First-principles data

Calculations on orthorhombic MgNiZn intermetallic in Cmcm, #63 with r2SCAN meta-GGA yield a bulk modulus K of 97 GPa.